At the r²SCAN level, Sc3SiO (P4/mbm) shows a density of 3.708 g/cc, a mean nearest-neighbour distance of 2.306 Å, a unit-cell parameter a of 5.946 Å, a unit-cell edge length c of 4.534 Å and a mean distance between the oxygen site and the 6 closest atoms of 2.200 Å.